First-principles data

1. amorphous InGaO_x (In/Ga = 3/1), O atom (bonded to 2 In and 2 Ga; 2.93 Å from the defect) at an O vacancy with one H 2.6 Å away (charge -1; as H on metal; the missing O was bonded to 3 In; the metals nearest to the vacant site are In at 1.6 Å, In at 2.2 Å, In at 2.5 Å, In at 2.8 Å and Ga at 3.0 Å): DFT (r2SCAN) (remark: such values missed their lab check; a learned potential made the glass; it may ionize in a larger cell; metals trap two of the electrons, and in HSE06 such forms are almost never as stable as charge +1) quadrupole coupling C_Q of ¹⁷O 3.26 MHz, field-gradient asymmetry η 0.41
2. Al(EtCp) adsorbed on Al-terminated Ni2Al3(10-11): optB88-vdW//rev-vdW-DF2 (remark: the same calculation in rev-vdW-DF2 missed its lab check on binding energies) harmonic free energy of adsorption at 10 Pa (200 °C) -0.57 eV, harmonic free energy of adsorption at 10 Pa (300 °C) -0.30 eV, harmonic free energy of adsorption at 10 Pa (400 °C) -0.04 eV
3. CaF2(111), reaction Ca(OCH3)2* → Ca vacancy + Ca(OCH3)2(g) at a top Ca atom (originally bonded to 7 F), 1.52 nm² cell: HSE06-D3(BJ)//r2SCAN+rVV10 (remark: not checked against measurements) desorption energy of the etch product 6.32 eV
4. 4H-silicon carbide in P6₃mc, La-for-C substitution (LaC), 4H, h-site C, charge +2, 1 unpaired electron, La off-site, no free-carrier scattering, 1×10²⁰ cm⁻³, direction-averaged: PBEsol (partly with r2SCAN force constants) + T-matrix and Boltzmann transport (remark: the same calculation in r2SCAN missed its lab check on dopants that give free carriers; the defect's scattering is probably a little low; leaves out scattering by the defect's spin or reorientation; from a small supercell, whose images affect the defect strongly; sensitive to a small gap between the defect's levels) lattice thermal conductivity at 300 K (with only the defect's force-constant change) 147 W/(m K)
5. fluorinated α-Al2O3(0001), with 10.2 F per nm², ligand transfer F* + HCOOH → HCOO* + HF, which hands HCOO to a top Al atom (originally bonded to 2 O and 2 F), 1.37 nm² cell: transition-state theory on r2SCAN+rVV10 (remark: this method missed its lab check on barriers; a lower path may exist; the products lie above the transition state; the starting site has a lower form) log10 of the rate constant of crossing the barrier in s⁻¹ (from the adsorbed state, 150 °C) -0.2, log10 of the rate constant of crossing the barrier in s⁻¹ (from the adsorbed state, 250 °C) 2.4, log10 of the rate constant of crossing the barrier in s⁻¹ (from the adsorbed state, 350 °C) 4.1
6. amorphous InGaZnO_x (In/Ga/Zn molar ratio 1/4/1), Ga atom (bonded to 3 O and 1 H; to 4 O without the defect; 1.77 Å from the defect) at an O vacancy holding one H (charge +1; as H on metal; the missing O was bonded to 3 Ga; nearest metals Ga at 1.8 Å, Ga at 2.0 Å, Ga at 2.5 Å, Ga at 3.4 Å and In at 3.6 Å): LAK on r2SCAN geometries (remark: such values missed their lab check; a learned potential made the glass) quadrupole coupling C_Q of ⁷¹Ga 27.1 MHz
7. AlN(0001) with 3/4 ML of F (1 ML = one per top-layer Al atom), O atom (bonded to H and C, and to Al of the surface; donating an H bond to F) of intact adsorbed MeOH, adsorbate coverage of 1.00 per nm²: r2SCAN ΔSCF on r2SCAN+rVV10 geometries (remark: its lab check passed, but had no case like this; the slab has an unscreened polarization field; the slab's own field lowers the top's lines by roughly 0.55 eV against the substrate's; a bond of the surface opens) core-level O 1s binding energy (from the vacuum level of the adsorbate-free surface, calibrated to one measured line) 540.12 eV
8. Ir(C2H4)2Cp adsorbed on Ir(211) precovered with 7.7 CO per nm², surface cell area 1.82 nm²: rev-vdW-DF2 shortest bond from adsorbate Ir to surface Ir 2.60 Å, shortest bond from adsorbate C to surface Ir 2.11 Å, shortest bond from adsorbate H to surface Ir 1.76 Å, longest Ir-C bond length within the adsorbate 2.37 Å, longest C-C bond length within the adsorbate 1.51 Å, C-H bond length within the adsorbate 1.28 Å
9. tetragonal hafnia in P4₂/nmc, Ir-for-Hf substitution (IrHf), at the chemical-potential limit giving the lowest formation energy, Δμ(Ir) = -0.66 eV, Δμ(Hf) = -9.07 eV (elemental references): r2SCAN with HSE06 band edges (remark: not checked against measurements) formation energy with Fermi level at valence band top (charge -1) 5.34 eV, formation energy with Fermi level at valence band top (charge -2) 9.40 eV, formation energy with Fermi level at valence band top (charge -3) 12.46 eV, formation energy with Fermi level in mid gap 2.16 eV
10. zinc oxide, Na-S pair (NaZn–SO), charge state +1: DFT (r2SCAN) Bader charge of Zn (mean over 2 atoms 3.4 Å from the defect's centre) 1.24 e, Bader charge of Zn (one atom 3.6 Å from the defect's centre) 1.25 e, Bader charge of Zn (one atom 3.7 Å from the defect's centre) 1.19 e, Bader charge of O (one atom 3.7 Å from the defect's centre) -1.28 e, Bader charge of O (one atom 3.8 Å from the defect's centre) -1.27 e, Bader charge of O (one atom 3.9 Å from the defect's centre) -1.28 e
11. ZrB2 in P6/mmm, dissolved Be, rich limits set by the pure elements or spontaneous vacancies, ignoring other compounds: PBEsol on r2SCAN geometries (remark: the same calculation in r2SCAN missed its lab check; may not be converged with the cell's size; this route is in doubt) equilibrium activation energy of diffusion by Zr vacancies, from its most stable site (Zr-rich) 15.39 eV, equilibrium activation energy of diffusion by Zr vacancies, from its most stable site (B-rich) 7.28 eV
12. Ge(100)-(2×1):I with one I on each dimer atom, etch step Cl2(g) → Cl (on a further I) + Cl (on the site's own Ge), with none of the surface's bonds parted, and I-I formed (the first reaction of Cl2 near the Ge-Ge dimer bond of (*Ge)2(*GeI)GeI), 1.28 nm² surface cell: transition-state theory on HSE06-D3(BJ)//r2SCAN+rVV10 (remark: r2SCAN+rVV10 missed its lab check on barriers; a lower path may exist; another bond may react more easily) log10 of the rate of crossing the barrier in s⁻¹ (from the gas at 1 Torr, per free site, 25 °C) -14.8, log10 of the rate of crossing the barrier in s⁻¹ (from the gas at 1 Torr, per free site, 250 °C) -7.7, log10 of the rate of crossing the barrier in s⁻¹ (from the gas at 1 Torr, per free site, 600 °C) -3.8, log10 of the rate constant of crossing the barrier in s⁻¹ (from the adsorbed state, 25 °C) -8.8, log10 of the rate constant of crossing the barrier in s⁻¹ (from the adsorbed state, 250 °C) -0.2, log10 of the rate constant of crossing the barrier in s⁻¹ (from the adsorbed state, 600 °C) 4.4
13. bare, distorted (100) surface of cubic TaN, surface Ta atom (bonded to 5 N, and to O of the adsorbate; 0.6 Å below the adsorbate-free surface's top heavy atom) beside intact adsorbed AlMe2(OiPr), adsorbate coverage of 0.65 per nm²: PBEsol ΔSCF on r2SCAN+rVV10 geometries (remark: its lab check passed, but had no case like this; the thin slab distorts; the surface is metastable, as it has a lower form; the slab is probably too thin, so it may be 0.4 eV off; its calibration, in a metal, may not carry over) core-level Ta 4f7/2 binding energy (from the Fermi level, calibrated to one measured line) 23.83 eV
14. cubic platinum in Fm-3m, free-standing (111) nanofilm (thickness 1.13 nm), thickness: 5 atomic layers, adsorbate: N (ordered, top side only), coverage: 7.5 atoms/nm²: DFT (PBEsol) (remark: the adsorbed layer is unstable against desorbing as molecules) height of N above the film's highest atom 1.07 Å, shortest distance from adsorbed N to Pt 1.93 Å
15. formation of MoBr* and O* from MoOBr* on the Mo/N-terminated β-Mo₂N(001) slab: optB88-vdW//rev-vdW-DF2 (remark: this method puts whole depositions too far uphill) reaction energy (each species adsorbed separately) 1.24 eV
16. N/H anion-codoped Pca21 ZrO₂, N on 1.56% and H on 1.56% of the anion sublattice, fully relaxed Zr₃₂O₆₂NH supercell: DFT (r2SCAN) (remark: not checked against measurements) mean optical permittivity 5.11